First-principles data

crystal; space group; case; theory; remark; result
BiSb3Te6; -; neutral Sb vacancy (site 2 of 3) in a sheet, 20-atom simulation cell; AM05; doubtful; work function 5.0 eV
PtNiSi2; Pm; neutral Ni vacancy (site 2 of 3), 24-atom cell; r²SCAN+rVV10; -; density of states within about 0.4 eV of the Fermi level 0.290 states/eV per atom